Computed values

With vdW-DF2, we obtain for Al2AsSb (space group R3m, no. 160) an electron effective mass of 0.11 m_e. With GLLB-SC, we obtain for PtSSi (space group Pca21, no. 29) an electron effective mass of 0.25 m_e. With r²SCAN+SOC, we obtain for the Cs-K-Be-Bi compound Cs2K2BeBi2 (space group R3m, no. 160) an electron effective mass of 0.25 m_e. Calculations on the strontium gold nitride Sr2AuN (space group R-3m, no. 166) with DFT (PBEsol) (remark: doubtful) yield an electron effective mass of 0.14 m_e. Calculations on LiBa2CuP2 (space group P-6m2) with MVS yield an electron effective mass of 0.55 m_e. With DFT (r2SCAN), we obtain for Al3As2Ga3Sb4 (space group P3m1, no. 156) an electron effective mass of 0.12 m_e. Calculations on BiCs2Mg2P (space group P4mm, no. 99) with r²SCAN+D4 yield an electron effective mass of 0.38 m_e. With DFT (PBEsol), we obtain for In6O12Sr4Te (space group I-43m, no. 217) an electron effective mass of 0.40 m_e. Calculations on AlAs4BGaIn (space group I-4, no. 82) with SOGGA yield an electron effective mass of 0.11 m_e. Calculations on In4S5Se (space group Cm, no. 8) with rVV10 yield an electron effective mass of 0.12 m_e. Calculations on BrK3O (space group Pm-3m, no. 221) with DFT (r2SCAN) yield an electron effective mass of 0.39 m_e. With DFT (PBEsol), we obtain for Hf2Rh2AsP (space group P-4m2) an electron effective mass of 0.31 m_e. Calculations on S2TeZn3 (space group Imm2, no. 44) with DFT (r2SCAN) yield an electron effective mass of 0.16 m_e. With HLE17, we obtain for MgCdO2 (space group R3m) an electron effective mass of 0.34 m_e. Calculations on In3Ga2AlSb6 (space group Pmm2) with DFT (r2SCAN) yield an electron effective mass of 0.03 m_e. With r²SCAN+D4, we obtain for Ba2ZnF6 (space group P-3m1) an electron effective mass of 0.50 m_e.